First-principles data

formula	symmetry	case	functional	result
AlGa2Ni3	P-3m1	Zn on the Ga site (ZnGa), 1 in 12	PBEsol	N(E) within ~0.4 eV of EF 0.473 states/eV per atom
Ta10Nb3	P-1	(010) surface, 16.2 Å film	PET-OMat-S (machine-learned potential)	surface energy γ 2.5 J/m²